DFT results

crystal, system, functional, remark, out-of-plane IR intensity per cell [km/mol]
a-InGaZnO4 surface at a coverage of 6.9 OH/nm², "band of the bend of OH bonded to Ga and In (the lower in wavenumber of 2 such; one mode per cell) at the reacting site after the step O-GaMe2* + H2O → O-GaMe(OH)* + CH4 (earlier: GaMe3 binds at O-H and loses Me as CH4), cell area 1.2 nm²", r²SCAN+rVV10, "not checked against measurements; one small patch, and a learned potential made the glass; the product may have lower forms", 7.9